ZrPdSi2 (P4/mmm) was studied in r2SCAN meta-GGA, where its average DOS within approximately ±0.2 eV of the Fermi level equals 0.433 states/eV per atom and its mean magnitude of the group velocity on the Fermi surface equals 5.590 10⁵ m/s. InB2As3 (P3m1) was studied in DFT-LDA, where its average DOS within approximately ±0.2 eV of the Fermi level equals 0.298 states/eV per atom. LiVO<sub>2</sub> (R3m) was studied in DFT-LDA (remark: doubtful), where its average DOS within approximately ±0.2 eV of the Fermi level equals 0.488 states/eV per atom and its mean magnitude of the group velocity on the Fermi surface equals 2.849 10⁵ m/s. ZrWS<sub>2</sub> (Pmm2) was studied in RPBE, where its average DOS within approximately ±0.2 eV of the Fermi level equals 0.547 states/eV per atom and its mean magnitude of the group velocity on the Fermi surface equals 4.600 10⁵ m/s.